Computed values

compound, case, method, remark, "min. nonbonded d(Co···H), Co in adsorbate, H in surface [Å]"
Co(CO)3(NO) adsorbed on α-cristobalite SiO2(101) with 2.4 OSiMe3 and 2.4 OH per nm², "coverage 0.61 per nm², intact", r2SCAN+rVV10, one of several forms of this termination, 3.06